gas-phase ion-pair formation e⁻ + InEt(hmds) → InEt⁺ + hmds⁻ + e⁻, hmds: bis(trimethylsilyl)amido / r2SCAN-D4//ωB97X-D3(BJ) (remark: not checked against measurements) / reaction threshold energy from thermochemistry at 0 K: 6.46 eV